First-principles data

interstitial H in non-crystalline Sn-Zn oxide of metal ratio Sn:Zn = 2:1, charge -1, hydroxyl O bonded to Sn at 2.02 and 2.11 Å, next O at 1.44 Å from H by r2SCAN (remark: a learned potential made the glass; this method's wavenumbers just missed their lab check) → O-H stretching vibration wavenumber without anharmonic correction 2648 cm⁻¹, O–H bond length 1.017 Å, q_Bader(H) 0.63 e
amorphous indium hafnium zinc oxide (In:Hf:Zn = 3:1:2 in atomic ratio) with interstitial hydrogen, charge +1, hydroxyl O bonded to In at 2.18 and 2.21 Å, next O at 1.79 Å from H by r2SCAN (remark: a learned potential made the glass; this method's wavenumbers just missed their lab check) → O-H stretching vibration wavenumber without anharmonic correction 3419 cm⁻¹, O–H bond length 0.980 Å, q_Bader(H) 0.58 e
amorphous indium gallium magnesium oxide (In:Ga:Mg = 1:1:1 in atomic ratio) with interstitial hydrogen, charge +1, H bonded to an O whose neighbours are Mg at 2.08 Å, Mg at 2.09 Å, In at 2.10 Å, next O at 1.67 Å from the H by r2SCAN (remark: a learned potential made the glass; this method's wavenumbers just missed their lab check) → O-H stretching vibration wavenumber without anharmonic correction 3088 cm⁻¹, O–H bond length 0.997 Å, q_Bader(H) 0.61 e